DFT results

Within r2SCAN+rVV10, V$_{2}$O$_{5}$·3H$_{2}$O in P1, triclinic is found to have a formation energy of -1.65 eV atom⁻¹. Within r2SCAN+rVV10, Al1 Ga1 O3 in Pna2$_{1}$, orthorhombic is found to have a formation energy of -2.73 eV atom⁻¹. Within r2SCAN meta-GGA, Cs5 Ge3 in P1, triclinic is found to have a formation energy of -0.21 eV atom⁻¹. Within r2SCAN meta-GGA, O2 S1 Th2 in P$\bar{3}$m1, trigonal is found to have a formation energy of -3.30 eV atom⁻¹. Within DFT-LDA, Hf5 Pd16 Sc1 Si7 in I4mm, tetragonal is found to have a formation energy of -0.89 eV atom⁻¹. Ba2 K1 O5 V1 in I4/mcm, tetragonal was studied in r2SCAN meta-GGA, where its formation energy equals -2.79 eV atom⁻¹. Within r2SCAN meta-GGA, N4 Ta1 Zr3 in Pm$\bar{3}$m, cubic is found to have a formation energy of -1.68 eV atom⁻¹. Within r2SCAN meta-GGA, LiBaCdInSe4 in I-4 is found to have a formation energy of -1.29 eV atom⁻¹. Within r2SCAN meta-GGA, Ca1 Hf7 O15 in P1, triclinic is found to have a formation energy of -3.71 eV atom⁻¹. Within r2SCAN meta-GGA, O6 Ru1 Ti2 in Cmmm, orthorhombic is found to have a formation energy of -2.58 eV atom⁻¹. Within r2SCAN+rVV10, Cd3 I6 Sb2 in P$\bar{3}$m1, trigonal is found to have a formation energy of -0.56 eV atom⁻¹. Within r2SCAN meta-GGA, As1 Pt2 in P$\bar{6}$2m, hexagonal is found to have a formation energy of -0.07 eV atom⁻¹. Within r2SCAN+rVV10, CaZn4S5 in P213 is found to have a formation energy of -1.18 eV atom⁻¹. Within r2SCAN meta-GGA, Ti6In2Al2N3 in R-3m is found to have a formation energy of -1.12 eV atom⁻¹. Within r2SCAN meta-GGA, Ca2 Ga1 Zn1 in Fm$\bar{3}$m, cubic is found to have a formation energy of -0.38 eV atom⁻¹. Bi1 Cl3 S4 W2 in P312, trigonal was studied in r2SCAN meta-GGA, where its formation energy equals -0.97 eV atom⁻¹.